Calculated properties

β-tritin tetranitride(0001) surface (P6$_3$/m), 8.7-Å-thick slab by PBE+D3(BJ) => work function 5.54 eV
tetragonal AISe(110) surface, 4.3-Å-thick slab by r²SCAN => mean distance to the nearest neighbour 2.541 Å, distance between the film's outermost nuclei 3.200 Å, shortest distance between two atoms 2.536 Å